Simulation summary

DFT-r2SCAN predicts that a Zn atom (bonded to 4 O; 3.83 Å from the defect) (the lower in shift of 2 such) at an O vacancy holding two H (charge +2; as one H on metal and a hydroxyl; the missing O was bonded to 3 In and 1 Ga; nearest metals In at 2.1 Å, In at 2.2 Å, Ga at 2.3 Å, In at 2.4 Å and Ga at 3.4 Å) in amorphous InGaZnO$_4$ (remark: not checked against measurements; a learned potential made the glass; without the cell's charged background, about 0.2 eV higher per unit of positive charge; with the core hole its sign may differ) has an initial-state ΔBE(Zn 1s) vs. the Zn mean in the defect-free film of 0.14 eV and a change in the atom's initial-state Zn 1s binding energy on introducing the defect of 0.04 eV.

DFT-r2SCAN predicts that a Zn atom (bonded to 4 O; 3.23 Å from the defect) at an O vacancy (charge +2; the missing O was bonded to 1 In, 1 Ga and 2 Zn; nearest metals Ga at 2.0 Å, Zn at 2.1 Å, Zn at 2.6 Å, In at 2.7 Å and Zn at 3.2 Å) in amorphous In-Ga-Zn oxide (In:Ga:Zn = 1:1:4) (remark: not checked against measurements; a learned potential made the glass; includes a lasting rearrangement of the glass; without the cell's charged background, about 0.2 eV higher per unit of positive charge; with the core hole its sign may differ) has an initial-state ΔBE(Zn 1s) vs. the Zn mean in the defect-free film of 0.02 eV and a change in the atom's initial-state Zn 1s binding energy on introducing the defect of -0.34 eV.

DFT-r2SCAN predicts that a Zn atom (bonded to 3 O; 1.90 Å from the defect) at an O vacancy (charge 0; the missing O was bonded to 4 Zn; nearest metals Zn at 1.4 Å, Zn at 1.9 Å, Zn at 1.9 Å, Ga at 3.3 Å and Zn at 3.5 Å) in amorphous Ga-Zn mixed oxide with a molar Ga-to-Zn ratio of 1:5 (remark: not checked against measurements; a learned potential made the glass; with the core hole its sign may differ) has an initial-state ΔBE(Zn 1s) vs. the Zn mean in the defect-free film of 0.56 eV and a change in the atom's initial-state Zn 1s binding energy on introducing the defect of 0.01 eV.

DFT-r2SCAN gives a Zn atom (bonded to 4 O; 3.42 Å from the defect) at an O vacancy holding one H (charge +1; as H on metal; the missing O was bonded to 2 In and 2 Zn; nearest metals Zn at 2.2 Å, In at 2.2 Å, Zn at 2.6 Å, Zn at 2.6 Å and In at 2.7 Å) in amorphous In-Ga-Zn-O (In:Ga:Zn = 5:1:6) (remark: not checked against measurements; a learned potential made the glass; without the cell's charged background, about 0.2 eV higher per unit of positive charge; with the core hole its sign may differ) an initial-state ΔBE(Zn 1s) vs. the Zn mean in the defect-free film of -0.11 eV and a change in the atom's initial-state Zn 1s binding energy on introducing the defect of 0.06 eV.

DFT-r2SCAN predicts that a Zn atom (bonded to 4 O; 2.88 Å from the defect) at an O vacancy (charge +2; the missing O was bonded to 2 In and 2 Zn; nearest metals Zn at 1.8 Å, In at 2.3 Å, Zn at 2.9 Å, In at 2.9 Å and Zn at 3.2 Å) in amorphous In-Ga-Zn-O (In:Ga:Zn = 2:1:2) (remark: not checked against measurements; a learned potential made the glass; without the cell's charged background, about 0.2 eV higher per unit of positive charge; with the core hole its sign may differ) has an initial-state ΔBE(Zn 1s) vs. the Zn mean in the defect-free film of 0.33 eV and a change in the atom's initial-state Zn 1s binding energy on introducing the defect of -0.18 eV.

DFT-r2SCAN predicts that a Zn atom (bonded to 4 O; 2.51 Å from the defect) at interstitial H (charge +1; as a hydroxyl; nearest metals Zn at 2.5 Å, Zn at 2.5 Å, Zn at 2.5 Å, Zn at 2.9 Å and Ga at 2.9 Å) in amorphous Ga-Zn mixed oxide with a molar Ga-to-Zn ratio of 1:2 (remark: not checked against measurements; a learned potential made the glass; without the cell's charged background, about 0.2 eV higher per unit of positive charge; with the core hole its sign may differ) has an initial-state ΔBE(Zn 1s) vs. the Zn mean in the defect-free film of 0.32 eV and a change in the atom's initial-state Zn 1s binding energy on introducing the defect of 0.11 eV.

DFT-r2SCAN predicts that a Zn atom (bonded to 5 O; 3.86 Å from the defect) at interstitial H (charge -1; as a hydroxyl; nearest metals Zn at 2.3 Å, Zn at 2.5 Å, Zn at 2.6 Å, In at 2.9 Å and Zn at 2.9 Å) in amorphous In-Ga-Zn-O (In:Ga:Zn = 1:1:2) (remark: not checked against measurements; a learned potential made the glass; it may ionize in a larger cell; metals trap two of the electrons, and in HSE06 such forms are almost never as stable as charge +1; includes a lasting rearrangement of the glass; without the cell's charged background, about 0.2 eV higher per unit of positive charge; with the core hole its sign may differ) has an initial-state ΔBE(Zn 1s) vs. the Zn mean in the defect-free film of -0.15 eV and a change in the atom's initial-state Zn 1s binding energy on introducing the defect of -0.25 eV.

DFT-r2SCAN gives a Zn atom (bonded to 4 O; 2.49 Å from the defect) at an O vacancy holding one H (charge +1; as H on metal; the missing O was bonded to 2 Ga and 1 Zn; nearest metals Zn at 1.9 Å, Ga at 2.1 Å, Ga at 2.2 Å, Ga at 3.2 Å and Zn at 3.2 Å) in amorphous Ga-Zn mixed oxide with a molar Ga-to-Zn ratio of 1:1 (remark: not checked against measurements; a learned potential made the glass; without the cell's charged background, about 0.2 eV higher per unit of positive charge; with the core hole its sign may differ) an initial-state ΔBE(Zn 1s) vs. the Zn mean in the defect-free film of 0.36 eV and a change in the atom's initial-state Zn 1s binding energy on introducing the defect of -0.18 eV.

DFT-r2SCAN predicts that a Zn atom (bonded to 4 O; 3.74 Å from the defect) at an O vacancy (charge +2; the missing O was bonded to 2 In and 1 Zn; nearest metals Zn at 2.0 Å, In at 2.4 Å, In at 2.5 Å, In at 3.4 Å and In at 3.5 Å) in amorphous In-Ga-Zn oxide (In:Ga:Zn = 5:1:3) (remark: not checked against measurements; a learned potential made the glass; without the cell's charged background, about 0.2 eV higher per unit of positive charge; with the core hole its sign may differ) has an initial-state ΔBE(Zn 1s) vs. the Zn mean in the defect-free film of 0.21 eV and a change in the atom's initial-state Zn 1s binding energy on introducing the defect of 0.03 eV.

DFT-r2SCAN predicts that a Zn atom (bonded to 4 O; 2.30 Å from the defect) at interstitial H (charge -1; as a hydroxyl; nearest metals Zn at 2.3 Å, Zn at 2.5 Å, In at 2.8 Å, In at 2.8 Å and Zn at 2.9 Å) in amorphous In-Ga-Zn-O (In:Ga:Zn = 3:1:2) (remark: not checked against measurements; a learned potential made the glass; it may ionize in a larger cell; metals trap two of the electrons, and in HSE06 such forms are almost never as stable as charge +1; without the cell's charged background, about 0.2 eV higher per unit of positive charge; with the core hole its sign may differ) has an initial-state ΔBE(Zn 1s) vs. the Zn mean in the defect-free film of 0.26 eV and a change in the atom's initial-state Zn 1s binding energy on introducing the defect of 0.14 eV.

DFT-r2SCAN gives a Zn atom (bonded to 5 O; 2.59 Å from the defect) at interstitial H (charge -1; as a hydroxyl; nearest metals Ga at 2.4 Å, Zn at 2.6 Å, Ga at 2.6 Å, Ga at 2.6 Å and In at 2.9 Å) in amorphous In-Ga-Zn oxide (In:Ga:Zn = 2:1:1) (remark: not checked against measurements; a learned potential made the glass; the structure isn't a minimum in HSE06; metals trap two of the electrons, and in HSE06 such forms are almost never as stable as charge +1; includes a lasting rearrangement of the glass; without the cell's charged background, about 0.2 eV higher per unit of positive charge; with the core hole its sign may differ) an initial-state ΔBE(Zn 1s) vs. the Zn mean in the defect-free film of 0.57 eV and a change in the atom's initial-state Zn 1s binding energy on introducing the defect of 0.29 eV.

DFT-r2SCAN predicts that a Zn atom (bonded to 4 O; 3.38 Å from the defect) at an O vacancy (charge +2; the missing O was bonded to 1 In and 3 Zn; nearest metals Zn at 2.0 Å, Zn at 2.2 Å, Zn at 2.5 Å, In at 2.6 Å and Zn at 3.4 Å) in amorphous In-Zn oxide (In:Zn = 1:1) (remark: not checked against measurements; a learned potential made the glass; without the cell's charged background, about 0.2 eV higher per unit of positive charge; with the core hole its sign may differ) has an initial-state ΔBE(Zn 1s) vs. the Zn mean in the defect-free film of 0.16 eV and a change in the atom's initial-state Zn 1s binding energy on introducing the defect of -0.05 eV.

DFT-r2SCAN gives a Zn atom (bonded to 4 O; to 5 O without the defect; 2.92 Å from the defect) at interstitial H (charge -1; as H on metal; nearest metals Ga at 1.6 Å, Ga at 2.4 Å, Zn at 2.4 Å, Ga at 2.8 Å and Zn at 2.9 Å) in amorphous In-Ga-Zn-O (In:Ga:Zn = 1:3:2) (remark: not checked against measurements; a learned potential made the glass; usually not the lowest form at this charge; includes a lasting rearrangement of the glass; without the cell's charged background, about 0.2 eV higher per unit of positive charge; with the core hole its sign may differ) an initial-state ΔBE(Zn 1s) vs. the Zn mean in the defect-free film of 0.02 eV and a change in the atom's initial-state Zn 1s binding energy on introducing the defect of 0.54 eV.

DFT-r2SCAN gives a Zn atom (bonded to 4 O; 3.19 Å from the defect) at an O vacancy holding one H (charge +1; as H on metal; the missing O was bonded to 1 In and 3 Zn; nearest metals Zn at 1.9 Å, Zn at 2.0 Å, In at 2.4 Å, Zn at 2.8 Å and Zn at 3.1 Å) in amorphous In-Zn oxide (In:Zn = 1:5) (remark: not checked against measurements; a learned potential made the glass; without the cell's charged background, about 0.2 eV higher per unit of positive charge; with the core hole its sign may differ) an initial-state ΔBE(Zn 1s) vs. the Zn mean in the defect-free film of 0.29 eV and a change in the atom's initial-state Zn 1s binding energy on introducing the defect of 0.00 eV.

DFT-r2SCAN predicts that a Zn atom (bonded to 4 O; 3.87 Å from the defect) at an O vacancy (charge 0; the missing O was bonded to 1 In, 2 Ga and 1 Zn; nearest metals Ga at 1.7 Å, Ga at 1.7 Å, Zn at 1.8 Å, In at 2.7 Å and Ga at 3.2 Å) in amorphous In-Ga-Zn-O (In:Ga:Zn = 1:3:6) (remark: not checked against measurements; a learned potential made the glass; with the core hole its sign may differ) has an initial-state ΔBE(Zn 1s) vs. the Zn mean in the defect-free film of 0.38 eV and a change in the atom's initial-state Zn 1s binding energy on introducing the defect of 0.00 eV.

DFT-r2SCAN predicts that a Zn atom (bonded to 4 O; 3.48 Å from the defect) at an O vacancy (charge +2; the missing O was bonded to 1 In and 2 Ga; nearest metals Ga at 2.2 Å, In at 2.3 Å, Ga at 2.4 Å, Ga at 3.4 Å and Zn at 3.5 Å) in amorphous In-Ga-Zn-O (In:Ga:Zn = 2:3:1) (remark: not checked against measurements; a learned potential made the glass; without the cell's charged background, about 0.2 eV higher per unit of positive charge; with the core hole its sign may differ) has an initial-state ΔBE(Zn 1s) vs. the Zn mean in the defect-free film of -0.23 eV and a change in the atom's initial-state Zn 1s binding energy on introducing the defect of 0.07 eV.